Computed values

| Crystal | Space group | Case | Method | Result |
|---|---|---|---|---|
| Al2MnTe4 | I-42m | at 600 kelvin | r2SCAN+rVV10 | phononic part of the thermal conductivity for heat flow along the crystallographic a axis 3.5 W m-1 K-1; LTC along the b-axis 3.5 W m-1 K-1; κL,c 1.8 W m-1 K-1 |
| CoH2Na2O6P2 | P2_12_12_1 | - | r2SCAN+U and HSE06 | second-order elastic constant C44 30.5 GPa; second-order elastic constant C55 21.3 GPa; second-order elastic constant C66 33.6 GPa |